{"compound": "TiNbMoGa", "space_group": "P4mm", "method": "r2SCAN+rVV10", "density of states N(E) averaged over approximately EF ± 0.2 eV [states/eV per atom]": 0.398, "average band velocity magnitude at EF [10⁵ m/s]": 3.242}
{"compound": "Cs3LaLu2S6", "space_group": "Cm", "method": "PBEsol", "remark": "doubtful", "average electron effective mass [m_0]": 0.54}
{"compound": "La3N2", "space_group": "R-3m", "method": "r2SCAN+D3(BJ)", "calculated VBM–CBM gap [eV]": 0.00}
{"compound": "Co3Cu8Ni", "space_group": "P-3m1", "method": "BEEF-vdW", "net magnetic moment μ [μ_B/atom]": 0.42}